DFT results

[HSE06] wurtzite beryllium monoxide, Mo dopant on a Be site (remark: less sure for a partly filled d or f shell; the host's gap may be too narrow): transition level above valence band (+3/+2) = 1.20 eV, transition level below conduction band (+3/+2) = 8.36 eV, transition level above valence band (+2/+1) = 3.87 eV, transition level below conduction band (+2/+1) = 5.70 eV, transition level above valence band (+1/0) = 5.27 eV, transition level below conduction band (+1/0) = 4.29 eV